DFT-PBEsol run on FeRu (P4/nmm) finished: E_form = 0.1 eV/atom
MACE-MPA-0 (machine-learned potential) run on AgSbSSe (R3m) (remark: without LO-TO splitting) finished: highest Γ-point phonon frequency = 340 1/cm
PW91 run on BaCu2PI (I4mm) (remark: doubtful: it includes the strain energy of another functional's geometry) finished: E_form = -0.7 eV/atom
hybrid DFT (HSE06) run on CrOBr (chromium oxybromide), sheet finished: maximum atom-resolved spin moment = 2.467 μB